TaTiSi (Cmcm); MACE-MPA-0 (machine-learned potential); lowest optical-branch frequency at the BZ center (negative for an imaginary mode): 84.73 cm^-1
rhombohedral CsBrF2 (R-3m), (0001) biaxial strain, ε∥ = +1.5%, ε⊥ = 0; r2SCAN; lowest optical-branch frequency at the BZ center (negative for an imaginary mode): 64.94 cm^-1; orientationally averaged electronic relative permittivity εr,∞: 2.541; long-wavelength refractive index n∞ averaged over polarisation directions: 1.594; signed birefringence (nε − nω): 0.223